According to PET-OMat-S (machine-learned potential), HfTiC2 in P4/mmm has a shear modulus (Hill average) of 159.8 GPa, a Young's modulus (Hill average) of 390.2 GPa, an elastic constant C11 of 444.5 GPa, an elastic constant C12 of 145.4 GPa, an elastic constant C13 of 110.0 GPa and an elastic constant C33 of 478.5 GPa.

At the MACE-MPA-0+D3(BJ) (machine-learned potential) level, Sn3ZrSe8 in P-3m1 shows a shear modulus (Hill average) of 17.86 GPa, a Young's modulus (Hill average) of 43.73 GPa, an elastic constant C11 of 95.90 GPa, an elastic constant C12 of 27.52 GPa, an elastic constant C13 of 5.09 GPa and an elastic constant C33 of 25.89 GPa.